When the reaction PhCOOH → C7H5O2* + H* (by C-H scission; PhCOOH = benzoic acid) on bare (110) face of molybdenum (in-plane cell area 1.12 nm²) is calculated with optB88-vdW//r²SCAN+rVV10 (remark: r2SCAN+rVV10 missed its lab check on barriers), the activation barrier from the adsorbed state is 1.02 eV and the transition-state level, with the zero of energy at the separated reactants is -2.50 eV.
When CHC adlayer on the Al/Co-terminated CoAl(110) surface (slab cell with a surface area of 0.91 nm²) is calculated with r²SCAN+rVV10//rev-vdW-DF2 (remark: not checked against measurements; lies above a mixture of thinner and denser layers in rev-vdW-DF2; the slab's lower magnetic state isn't used), the mean formation energy per adsorbate at 2.2 per nm², against CH₄(g) and H₂(g) is 2.50 eV and the mean formation energy per adsorbate at 3.3 per nm², against CH₄(g) and H₂(g) is 2.45 eV.
When Cu3Au-type Mg₃In (cell and coordinates from the r²SCAN meta-GGA) is calculated with PBEsol, the ⟨vF⟩ is 11.7 ×10⁵ m/s.
We ran r²SCAN+rVV10//rev-vdW-DF2 on CH₃C(CH₃)O on Ru(0001) (remark: the same calculation in rev-vdW-DF2 missed its lab check) and found that its ΔE_ads (negative for stable adsorption) is -1.31 eV and its formation energy relative to CH₄(g), H₂O(g) and H₂(g) is 1.92 eV.
When a Ga atom (bonded to 4 O; 3.33 Å from the defect) at an O vacancy holding one H (charge +1; as H on metal; the missing O was bonded to 1 In, 1 Ga and 1 Zn; nearest metals In at 2.1 Å, Zn at 2.4 Å, Ga at 3.3 Å, In at 3.5 Å and Zn at 3.7 Å) in InGaZnO₄ (amorphous, low density, 5.24 g/cm³) is calculated with HSE06 on r²SCAN geometries (remark: such values missed their lab check; a learned potential made the glass; includes a lasting rearrangement of the glass), the ⁷¹Ga quadrupole coupling constant (C_Q) is 15.2 MHz.
When an isolated pair of neutral Ca and W atoms (lowest electronic state found, classical scattering by the repulsive part of the potential, by centre-of-mass energy) is calculated with scalar-relativistic LDA (remark: not checked against measurements), the transport cross section at 100 eV is 4.14 Å², the transport cross section at 300 eV is 2.61 Å², the transport cross section at 1000 eV is 1.45 Å² and the transport cross section at 3000 eV is 0.760 Å².
We ran HSE06 on r²SCAN geometries on an In atom (bonded to 5 O; 2.62 Å from the defect) at an O vacancy (charge +2; the missing O was bonded to 3 In and 2 Zn; nearest metals Zn at 2.2 Å, In at 2.4 Å, In at 2.4 Å, Zn at 2.4 Å and In at 2.6 Å) in amorphous ternary oxide containing indium and zinc in a mole ratio of 1 to 2 (remark: such values missed their lab check, which had only other elements; a learned potential made the glass) and found that its C_Q(¹¹⁵In) is 227 MHz.
We ran r²SCAN on r²SCAN+rVV10 geometries on an m-Hf₀.₅Zr₀.₅O₂ (010) slab in vacuum (P21/c, 6 cation layers) (clean slab, biaxial strain ε = -3%, Hf planes alternating with Zr planes) (remark: not checked against measurements) and found that its surface energy σ (mean of both faces, relative to the equally strained crystal) is 1.48 J/m^2, its energy relative to the unstrained bulk monoclinic (P21/c) phase is 450.4 meV per cation, its E_rel of the parent bulk at equal strain (ref. unstrained bulk m-phase, P21/c) is 67.0 meV per cation and its magnitude of the vacuum-level step across the film is 0.04 eV.
When TDMAH adsorbed on clean Rh(111) (associative (non-dissociative) adsorption at 1.01 nm⁻²) is calculated with r²SCAN+rVV10 (remark: this method missed its lab check), the binding energy to the surface (negative if bound) is -4.11 eV.
When wurtzite AlN with 16.7% Be and 16.7% Hf on the cation sublattice (unstressed single-domain crystal, disorder represented by a single Al₃₂Be₈Hf₈N₄₈ quasirandom cell) is calculated with PBEsol (remark: not checked against measurements), the elastic stiffness C11 is 301 GPa, the elastic stiffness C12 is 140 GPa, the elastic stiffness C13 is 129 GPa, the elastic stiffness C33 is 247 GPa and the elastic stiffness C44 is 101 GPa.
When the reaction Ir(C2H4)2Cp(g) + 1/2 [Al(N(CH3)2)3]2(g) → IrAl(s) + 2/3 CpH(g) + 3 CH3NCH2(g) + 8/3 C2H4(g) + 1/3 CH4(g) is calculated with RPBE//rev-vdW-DF2 (remark: this method missed its lab check, putting depositions too far uphill), the ΔEel for the reaction is 1.20 eV, the free energy of reaction, ΔGr, at 200 °C and a partial pressure of 1 bar for each gas is -3.33 eV, the free energy of reaction, ΔGr, at 300 °C and a partial pressure of 1 bar for each gas is -4.17 eV and the free energy of reaction, ΔGr, at 400 °C and a partial pressure of 1 bar for each gas is -5.01 eV.
When yttrium-doped TiO₂ anatase with interstitial hydrogen (2 Y in place of Ti and 2 H_int in 8 formula units) (lowest-energy config. found, stress σ = 0, s.g. P1, ideal anatase axes a ≤ b) is calculated with PBEsol on r²SCAN+rVV10 geometries (remark: not checked against measurements; the anatase cell is partly reconstructed), the ⟨Z*aa⟩ of Ti is 6.53 e, the average Z*bb(Ti) is 5.14 e, the site-averaged BEC of Ti along c is 5.58 e, the ⟨Z*aa⟩ of Y is 3.98 e, the average Z*bb(Y) is 4.18 e and the site-averaged BEC of Y along c is 3.86 e.
When the gas-phase dissociative electron attachment e⁻ + B(allyl)Cl2 → B(allyl)Cl⁻ + Cl is calculated with r²SCAN-D4//ωB97X-D3(BJ) (remark: not checked against measurements), the thermochemical threshold at 0 K is 2.95 eV.
We ran r²SCAN+rVV10 on one NH3 molecule in organosilicate glass (SiCOH) with one methyl group to each Si (modelled as Si22C22O33H66) (at one cell's lowest site, centred 2.37 Å from the nearest atom of the undisturbed glass, closest contact H to O 2.27 Å) (remark: not checked against measurements; the glass is a bond-switching model) and found that its incorporation energy relative to the isolated gas species (negative if bound) is -0.43 eV and its zero-point energy (ZPE) contribution to the energy of solution is 0.06 eV.
When an isolated neutral He–Ir atom pair (lowest state found, impact parameter b = 0, vs. Ecm) is calculated with scalar-relativistic CCSD(T) (remark: not checked against measurements; lacks spin-orbit coupling, which matters here), the closest-approach distance at 1 eV is 1.740 Å, the closest-approach distance at 3 eV is 1.315 Å, the closest-approach distance at 10 eV is 1.091 Å, the closest-approach distance at 30 eV is 0.887 Å and the closest-approach distance at 100 eV is 0.661 Å.
When an O atom (bonded to 3 Ga; 2.90 Å from the defect) at an O vacancy holding two H (charge +2; as one H on metal and a hydroxyl; the missing O was bonded to 3 Ga; nearest metals Ga at 1.8 Å, Ga at 1.8 Å, Ga at 2.6 Å, Ga at 3.1 Å and Ga at 3.5 Å) in Ga₂O₃ in the amorphous phase is calculated with r2SCAN (remark: such values missed their lab check; a learned potential made the glass), the ¹⁷O quadrupolar coupling constant C_Q is 6.02 MHz and the EFG asymmetry parameter η is 0.42.
We ran r²SCAN+rVV10 on w-GaN:La with La at 33.3% of cation sites ((0001) epitaxial film, 0% biaxial strain, alloy modeled by one Ga₃₂La₁₆N₄₈ SQS) and found that its mean Born effective charge of Ga, ⊥ c is 2.72 e, its average Born effective charge of Ga along the c axis is 2.81 e, its mean Born effective charge of La, ⊥ c is 3.90 e, its average Born effective charge of La along the c axis is 4.02 e, its mean Born effective charge of N, ⊥ c is -3.12 e and its average Born effective charge of N along the c axis is -3.21 e.
We ran r²SCAN on HSE06 geometries on a vacancy of Si in Si2N2O (Cmc21) (charge -1, spin 1/2, about C1 symmetry, nucleus: Si with 1 O at 1.63 Å and 3 N at 1.72 to 1.73 Å, 3.7 Å from the atom with the most spin) (remark: this charge is never the stable one) and found that its spin-up minus spin-down electron count in the atom's Voronoi cell is 0.001 electrons.
When an isolated slab with 12 metal-atom layers built from bulk non-polar Pbcn HfO₂ in the (101) orientation (indexed with a = 4.9 Å, b = 5.7 Å, c = 5.2 Å, no adsorbates) is calculated with r²SCAN+rVV10 (remark: not checked against measurements), the cation Bader charge averaged over cation layer 1 on both sides (layer 1 = outermost) is 2.61 e, the cation Bader charge averaged over cation layer 2 on both sides (layer 1 = outermost) is 2.64 e, the cation Bader charge averaged over cation layer 3 on both sides (layer 1 = outermost) is 2.65 e, the cation Bader charge averaged over cation layer 4 on both sides (layer 1 = outermost) is 2.67 e, the cation Bader charge averaged over cation layer 5 on both sides (layer 1 = outermost) is 2.67 e and the cation Bader charge averaged over cation layer 6 on both sides (layer 1 = outermost) is 2.67 e.
When glide on (110) with slip vector 1/2[11̄1̄] in indium (I4/mmm) is calculated with PBEsol on r²SCAN geometries (remark: not checked against measurements), the unstable stacking energy, atoms relaxed only perpendicular to the fault plane is 141 mJ/m².
We ran r²SCAN-D4//ωB97X-D3(BJ) on the gas-phase dissociation ZnMe(NMe2) → ZnMe + NMe2 (remark: not checked against measurements) and found that its ΔE_diss(0 K) is 2.75 eV.
We ran r2SCAN on v_{Ta}⁰ in ditantalum nitride (P3̄1m) (rich limits from the elemental reference phases or the onset of spontaneous vacancy formation, neglecting secondary compound phases) (remark: not checked against measurements) and found that its defect formation energy (Ta-rich) is 2.55 eV and its defect formation energy (N-rich) is 1.00 eV.
We ran HSE06 on Wᵢ in ferroelectric LN (R3c) (remark: a lower state may be missing; spin-orbit coupling matters here, and is left out; less sure for a partly filled d or f shell; a charge may not be stable; the host's gap is unsure; the guest may have taken a host atom's site; this method missed its lab check) and found that its (+4/+5) transition level above the valence band is 3.71 eV, its (+4/+5) transition level below the conduction band is 1.52 eV, its (+3/+4) transition level above the valence band is 3.74 eV, its (+3/+4) transition level below the conduction band is 1.49 eV, its (+2/+3) triple donor level above the valence band is 3.95 eV and its (+2/+3) triple donor level below the conduction band is 1.28 eV.
We ran r2SCAN on an O atom (bonded to 3 In and 1 Zn; 3.23 Å from the defect) at an O vacancy holding one H (charge +1; as H on metal; the missing O was bonded to 3 In and 1 Zn; nearest metals In at 2.0 Å, In at 2.3 Å, In at 2.5 Å, Zn at 2.6 Å and Zn at 2.6 Å) in amorphous ternary oxide containing indium and zinc in a mole ratio of 1 to 1 (remark: such values missed their lab check; a learned potential made the glass) and found that its ¹⁷O quadrupolar coupling constant C_Q is 2.19 MHz and its EFG asymmetry parameter η is 0.86.
When the reaction Hf(NMe2)4 → C8H23HfN4* + H* (by C-H scission; Hf(NMe2)4 = tetrakis(dimethylamido)hafnium) at a full inhibitor layer of 1,2-ethanedithiol (bound by ethanedithiol → C2H4* + 2 S* + H2; 2.0 per nm²) on bare (110) face of tungsten (in-plane cell area 1.48 nm²) is calculated with optB88-vdW//r²SCAN+rVV10 (remark: not checked against measurements; the inhibitors move aside, over an unknown barrier), the transition-state level, with the zero of energy at the separated reactants is -0.74 eV, the activation barrier from the adsorbed state is 0.37 eV, the increase in TS energy caused by the inhibitor, relative to the uninhibited surface, each at its best site is 2.18 eV and the ΔE_rxn (separated reactants → adsorbed products) is -1.23 eV.
When the dissociation of adsorbed CHCHCHCHCHCHCCH into adsorbed CHCHCHCHCHCHCC and H on Cu(111) is calculated with rev-vdW-DF2 (remark: not checked against measurements), the reaction energy relative to isolated adsorbed species, without coadsorbate interactions is 0.28 eV.
When gaseous Ga(NMe2)2 (name: bis(dimethylamido)gallium) is calculated with ωB97M-V//ωB97X-D3(BJ), the cation energy change on optimisation from the neutral molecule's geometry is -1.14 eV and the anion relaxation energy (E_relaxed − E_neutral geometry) is -0.48 eV.
When v_{Au} in purple gold (Fm3̄m) is calculated with r²SCAN + dilute-defect thermodynamics (remark: this method missed its lab check on diffusion in compounds), the apparent defect formation energy at 300 °C, stoichiometric composition is 2.21 eV, the Arrhenius formation energy at 300 °C in Al-rich material (0.2 at.% excess Al) is 1.27 eV and the Arrhenius formation energy at 300 °C in Au-rich material (0.2 at.% excess Au) is 3.15 eV.
We ran r²SCAN+rVV10 on interstitial palladium within the layer of free-standing single-layer 2H-MoS₂ (remark: the same atoms are lower as another defect; such values missed their lab check) and found that its (−1/0) acceptor level above the valence band is 1.64 eV, its (−1/0) acceptor level below the conduction band is 0.13 eV and its vacuum-aligned ε(0/-1) is -4.52 eV.
When the gas-phase dissociation SnH3Et⁻ → SnH2Et + H⁻ is calculated with ωB97M-V//ωB97X-D3(BJ) (remark: not checked against measurements; the ion is at best metastable), the E_diss at 0 K is 1.85 eV.
We ran harmonic transition-state theory on RPBE//rev-vdW-DF2 on the CH₃C(CH₃)CH₃* ⟶ CH₃C(CH₂)CH₃* + H* dissociation on the mixed Ru/Si-terminated (110) facet of RuSi (CsCl type) and found that its lg(k_fwd/s⁻¹) at 200 °C is 10.8, its lg(k_fwd/s⁻¹) at 300 °C is 11.3, its lg(k_fwd/s⁻¹) at 400 °C is 11.8 and its 300 °C reverse rate constant per site at unit coverages, log10(k/s⁻¹) is 11.8.
We ran RPBE//rev-vdW-DF2 on the reaction HF* → F* + H* on Al-terminated θ-CuAl2(001) precovered with 10.9 F per nm² (slab cell with a surface area of 1.46 nm²) (remark: the surface itself rearranges; the layer has a lower arrangement that the search missed; the barrier may be too high, as the path starts above the reactants' lowest state; counts from the reactant's rearranged layer; the top may be too high, as its layer is in a higher form than the reactant's; the search may have missed a lower arrangement of the layer; may include a further rebuilding of the surface; the saddle is mainly another motion than the bond's breaking) and found that its reverse barrier height, Eb,rev, from products at infinite separation on the surface is 2.49 eV.